First-principles data

compound & symmetry & functional & result \\
\hline
SrCuGa & P-6m2 & r2SCAN & energy width of the hyperbolic regime 0.00 eV; chroma 3; lightness in CIE L*a*b* colour space 84; a* 0.00; CIE b* 3; minimum plasma frequency over polarization directions 5.29 eV \\
TaSeS & P3m1 & r2SCAN & energy width of the hyperbolic regime 0.28 eV; chroma 25; lightness in CIE L*a*b* colour space 70; a* 4; CIE b* 25; minimum plasma frequency over polarization directions 2.53 eV \\
RhIrO4 & Pmn21 & r2SCAN & energy width of the hyperbolic regime 0.00 eV; chroma 13; lightness in CIE L*a*b* colour space 52; a* 3; CIE b* -13; minimum plasma frequency over polarization directions 2.99 eV \\
YPt2Ga2 & I4/mmm & r2SCAN & energy width of the hyperbolic regime 0.00 eV; chroma 27; lightness in CIE L*a*b* colour space 82; a* 6; CIE b* 27; minimum plasma frequency over polarization directions 5.34 eV \\
URe3C & Pm-3m & r2SCAN & energy width of the hyperbolic regime 0.00 eV; chroma 1; lightness in CIE L*a*b* colour space 82; a* -1; CIE b* 1; minimum plasma frequency over polarization directions 4.44 eV \\
NbHfP & Pnma & r2SCAN & energy width of the hyperbolic regime 0.00 eV; chroma 2; lightness in CIE L*a*b* colour space 78; a* -1; CIE b* 2; minimum plasma frequency over polarization directions 3.03 eV \\
L10 ZnPd & - & r2SCAN & energy width of the hyperbolic regime 0.00 eV; chroma 8; lightness in CIE L*a*b* colour space 80; a* 1; CIE b* 8; minimum plasma frequency over polarization directions 6.38 eV \\
Ni5SiB2 & I4/mcm & r2SCAN & energy width of the hyperbolic regime 0.00 eV; chroma 11; lightness in CIE L*a*b* colour space 80; a* -3; CIE b* 10; minimum plasma frequency over polarization directions 3.17 eV \\
B19 PtMo & - & r2SCAN & energy width of the hyperbolic regime 0.00 eV; chroma 3; lightness in CIE L*a*b* colour space 81; a* 1; CIE b* -3; minimum plasma frequency over polarization directions 3.62 eV \\
ZnBaGe & P6$_{3}$/mmc & r²SCAN+rVV10 & energy width of the hyperbolic regime 0.00 eV; chroma 9; lightness in CIE L*a*b* colour space 69; a* 7; CIE b* 6; minimum plasma frequency over polarization directions 1.16 eV \\
Ti4MoC5 & R-3m & r2SCAN & energy width of the hyperbolic regime 0.00 eV; chroma 3; lightness in CIE L*a*b* colour space 72; a* 1; CIE b* -3; minimum plasma frequency over polarization directions 3.41 eV \\
Ga$_{2}$AuMg$_{6}$ & P-6 & r2SCAN & energy width of the hyperbolic regime 0.00 eV; chroma 1; lightness in CIE L*a*b* colour space 90; a* 1; CIE b* -1; minimum plasma frequency over polarization directions 4.66 eV \\
TaS$_{2}$ & C2/m & r2SCAN & energy width of the hyperbolic regime 0.18 eV; chroma 19; lightness in CIE L*a*b* colour space 69; a* 2; CIE b* 19; flat-surface solar absorptance 55 % \\
Co$_{4}$NbYB$_{4}$ & P4/mmm & r2SCAN & energy width of the hyperbolic regime 0.00 eV; chroma 4; lightness in CIE L*a*b* colour space 76; a* 2; CIE b* 3; minimum plasma frequency over polarization directions 3.71 eV \\
Nb$_{8}$C$_{7}$ & Fm-3m & r2SCAN & energy width of the hyperbolic regime 0.00 eV; chroma 6; lightness in CIE L*a*b* colour space 78; a* -2; CIE b* 6; minimum plasma frequency over polarization directions 4.77 eV \\
Ni$_{2}$BaP$_{2}$ & I4/mmm & r²SCAN+rVV10 & energy width of the hyperbolic regime 0.00 eV; chroma 7; lightness in CIE L*a*b* colour space 63; a* 7; CIE b* -1; minimum plasma frequency over polarization directions 3.32 eV \\
AlZnPd$_{2}$ & Fm-3m & r2SCAN & energy width of the hyperbolic regime 0.00 eV; chroma 30; lightness in CIE L*a*b* colour space 84; a* 5; CIE b* 30; minimum plasma frequency over polarization directions 8.36 eV \\
InRuY$_{2}$ & P4/mmm & r2SCAN & energy width of the hyperbolic regime 0.00 eV; chroma 1; lightness in CIE L*a*b* colour space 76; a* 0.00; CIE b* 1; minimum plasma frequency over polarization directions 3.98 eV \\
PtLi$_{2}$Si & P6$_{3}$/mmc & r2SCAN & energy width of the hyperbolic regime 1.37 eV; chroma 3; lightness in CIE L*a*b* colour space 82; a* -3; CIE b* -1; minimum plasma frequency over polarization directions 4.14 eV \\
AlLiB$_{4}$ & P6/mmm & r2SCAN & energy width of the hyperbolic regime 0.00 eV; chroma 26; lightness in CIE L*a*b* colour space 81; a* 5; CIE b* 26; minimum plasma frequency over polarization directions 5.67 eV \\
Ca2MgCd & Fm-3m & r2SCAN & energy width of the hyperbolic regime 0.00 eV; chroma 7; lightness in CIE L*a*b* colour space 78; a* -2; CIE b* -7; minimum plasma frequency over polarization directions 5.76 eV \\
SnSbTe2 & R-3m & r2SCAN & energy width of the hyperbolic regime 0.00 eV; chroma 2; lightness in CIE L*a*b* colour space 92; a* 1; CIE b* -1; minimum plasma frequency over polarization directions 5.83 eV \\
AuLiAs & F-43m & r2SCAN & energy width of the hyperbolic regime 0.00 eV; chroma 43; lightness in CIE L*a*b* colour space 78; a* 4; CIE b* 42; minimum plasma frequency over polarization directions 6.18 eV \\
Ba2Pd4Sb2Se & P-3m1 & r2SCAN & energy width of the hyperbolic regime 0.30 eV; chroma 15; lightness in CIE L*a*b* colour space 68; a* 7; CIE b* 14; minimum plasma frequency over polarization directions 0.39 eV \\
CrB-type RuTh & - & r2SCAN & energy width of the hyperbolic regime 0.00 eV; chroma 2; lightness in CIE L*a*b* colour space 82; a* -1; CIE b* 2; minimum plasma frequency over polarization directions 2.63 eV \\
Cu2Sb & P4/nmm & r2SCAN & energy width of the hyperbolic regime 0.00 eV; chroma 9; lightness in CIE L*a*b* colour space 76; a* -6; CIE b* -7; minimum plasma frequency over polarization directions 5.71 eV \\
Ni3S2 & R32 & r2SCAN & energy width of the hyperbolic regime 0.00 eV; chroma 5; lightness in CIE L*a*b* colour space 81; a* -3; CIE b* 5; minimum plasma frequency over polarization directions 3.15 eV \\
In$_{2}$ZnPd$_{3}$ & P-3m1 & r2SCAN & energy width of the hyperbolic regime 0.00 eV; chroma 32; lightness in CIE L*a*b* colour space 76; a* 22; CIE b* 22; minimum plasma frequency over polarization directions 7.94 eV \\
Sn$_{2}$PbLi$_{2}$ & P4/mmm & r2SCAN & energy width of the hyperbolic regime 0.00 eV; chroma 2; lightness in CIE L*a*b* colour space 94; a* -2; CIE b* -1; minimum plasma frequency over polarization directions 6.23 eV \\
Pd$_{2}$Sb & Fm-3m & r2SCAN & energy width of the hyperbolic regime 0.00 eV; chroma 26; lightness in CIE L*a*b* colour space 77; a* 9; CIE b* 24; minimum plasma frequency over polarization directions 7.18 eV \\
ZnPd$_{5}$Se & P4/mmm & r2SCAN & energy width of the hyperbolic regime 0.00 eV; chroma 3; lightness in CIE L*a*b* colour space 83; a* 1; CIE b* 3; minimum plasma frequency over polarization directions 2.60 eV \\
Co$_{2}$CaB$_{2}$ & I4/mmm & r2SCAN & energy width of the hyperbolic regime 0.00 eV; chroma 15; lightness in CIE L*a*b* colour space 69; a* 1; CIE b* 15; minimum plasma frequency over polarization directions 1.70 eV \\